Simulation summary

When InAlO3 (R3, #146) is calculated with PBEsol, the ΔHf is -2.2 eV atom⁻¹. When Sb2Se25 (C2, #5) (distant dopant pair) is calculated with PBE (remark: doubtful: it includes the strain energy of another functional's geometry), the pair binding energy (negative = bound) is -0.115 eV. When Vac(Zr) (q = 0) in β-Zr2N2S (40 atoms/cell) is calculated with PBE (remark: doubtful: the moment doesn't fit the electron count, so bands are partly filled on this k-mesh), the total spin magnetic moment of the cell is 2.185 Bohr magnetons and the maximum atom-resolved spin moment is 0.432 Bohr magnetons. When Sb2ScFeO6 (R3m, #160) is calculated with PBEsol (remark: not the ground state), the net spin moment is 0.5 μB/atom.